Simulation summary

SevenNet-0 (machine-learned potential) run on Rb2KOCl in Cmcm, #63, neutral rubidium vacancy, vs. pure elements, 30 atoms/cell finished: energy of formation = 1.51 eV
PBEsol run on Ta3Si in P1, Nb substituting for Ta (4-fold site), 1 in 24 (remark: doubtful: it relaxed to a cell whose proportions differ from the given one's by over 8%) finished: substitution energy E_sub = -0.05 eV
HSE06 run on Ni5Ge in C2/m, #12 finished: net magnetization = 0.53 μB per atom
PBEsol run on Na3HoCl6 in P21/c, #14, (010) face, 7.2 Å thick layer finished: largest local magnetic moment (spin contribution) = 3.839 Bohr magnetons
HISS run on HgZnSeTe in P3m1, #156, (11-20) face, 8.6 Å thick layer finished: electron affinity χ = 3.95 eV
PBEsol run on Ba8Mg in I4/mmm, neutral Ba vacancy (next to 12 Ba and 2 Mg), 27-atom cell, Mg-rich finished: energy of formation = 1.14 eV
MACE-MPA-0 (machine-learned potential) run on Nb2Tl5S4Br9 in C2/m, #12, cadmium replacing thallium (6-fold site), on 1 of 10 sublattice sites finished: substitution energy E_sub = 0.37 eV
HSE06 run on Y2Co2Zn in P4/mbm, #127, silver replacing zinc, on 1 of 6 sublattice sites finished: DOS within ~0.4 eV of EF = 0.533 states/eV per atom
PBEsol run on K2PdS2 in Pbam, #55, (100) face, 13.6 Å thick layer finished: surface energy γ = 0.53 J/m^2
PBEsol run on Y6PdCu5 in Cmmm (remark: without LO-TO splitting) finished: maximum zone-center phonon frequency (no LO-TO splitting) = 175 cm-1
AM05 run on Ru2ZnAl3 in P4/mmm, #123, magnesium replacing zinc, on 1 of 4 sublattice sites finished: DOS within ~0.4 eV of EF = 0.341 states/eV per atom
HSE06 run on beta-W, (311) face, 3.6 Å thick layer finished: computed energy gap = 0.00 eV; vs expt.: bulk W (β, Pm-3n): band gap = 0 eV (a metal, no gap)
r2SCAN run on Sr3CaO12 in C2 finished: me* = 1.40 m_0
r2SCAN run on ScRuNiZn in F-43m, (110) surface, 6.4 Å film finished: surface energy γ = 1.75 J/m^2
r2SCAN+D3(BJ) run on Hf3ZrSe6Te2 in P2/m, #10, neutral antisite hafnium on the tellurium sublattice, 24-site supercell finished: average outward breathing displacement of the defect's nearest neighbours = -0.170 angstrom, largest displacement of a host atom = 0.312 angstrom
HSE06 run on NaP in P212121, #19, (001) face, 15.1 Å thick layer finished: nearest-neighbor distance averaged over all atoms = 2.554 angstrom, slab thickness between the outermost nuclei = 14.19 angstrom, smallest interatomic separation = 2.212 angstrom
r2SCAN run on CsCuZrSe3 in Cmcm, #63, sulfur replacing selenium (6-fold site), on 1 of 18 sublattice sites finished: computed largest spacing between adjacent energy levels near the Fermi level = 0.562 eV, computed energy gap between occupied and unoccupied states = 0.562 eV
optB88-vdW run on Mg4CuZn in I422, (100) surface, 13.1 Å film (remark: doubtful: it includes the strain energy of another functional's geometry) finished: surface energy γ = 0.93 J/m^2
r2SCAN+rVV10 run on SiC in Amm2, neutral Si-on-C antisite (next to 1 C), 48-atom cell, C-rich (remark: doubtful: the cell isn't fully relaxed) finished: energy of formation = 0.89 eV
MEAM (force field) run on Co5Pd3 in R3m, (11-20) surface, 3.9 Å film finished: surface energy γ = 1.98 J/m^2
PBEsol run on YHf2Rh3 in P4/mmm, #123, neutral yttrium vacancy, 24-site supercell finished: DOS within ~0.4 eV of EF = 0.638 states/eV per atom
PBEsol run on MgPbSnS3 in P3m1, (11-20) surface, 9.9 Å film finished: electron affinity χ = 3.68 eV
HSE06 run on WV2O6 in P42/mnm, #136, (001) face, 4.3 Å thick layer finished: largest local magnetic moment (spin contribution) = 1.530 Bohr magnetons
PBEsol run on BeTe in F-43m, Co substituting for Be, 1 in 16 (remark: doubtful) finished: computed largest spacing between adjacent energy levels near the Fermi level = 0.968 eV; vs expt.: undoped BeTe (F-43m): band gap = 2.8 eV
SOGGA run on La2PdAs in Cmcm, #63, neutral antisite palladium on the arsenic sublattice, vs. pure elements, 32 atoms/cell (remark: doubtful: it includes the strain energy of another functional's geometry) finished: energy of formation = 2.46 eV
PBEsol run on VCrFe2 in F-43m, #216, (110) face, 4.0 Å thick layer finished: surface energy γ = 2.96 J/m^2
PBEsol run on KInI3 in R3, #146 finished: atomic volume = 42.7 Å³/atom
vdW-DF-cx run on orthorhombic Cd2SnO4, (010) face, 9.9 Å thick layer finished: electron affinity χ = 5.16 eV
r2SCAN run on Cu3In2 in P-3m1, #164, neutral indium vacancy, 45-site supercell (remark: doubtful) finished: DOS within ~0.4 eV of EF = 0.243 states/eV per atom
r2SCAN run on ZrB2, thin (10-11)-oriented layer, roughly 13 Å in thickness, outermost Zr sites occupied by Ti finished: computed energy gap = 0.00 eV
optB88-vdW run on TaPt3S4Se4 in P3m1, #156, tellurium replacing sulfur (site 4 of 4), on 1 of 12 sublattice sites finished: DOS within ~0.4 eV of EF = 0.231 states/eV per atom
rMS-RPBEl run on skutterudite TbRu4P12 finished: DOS within ~0.4 eV of EF = 0.373 states/eV per atom, spin polarization P close to the Fermi level = -58.21 %, largest local magnetic moment (spin contribution) = 5.711 Bohr magnetons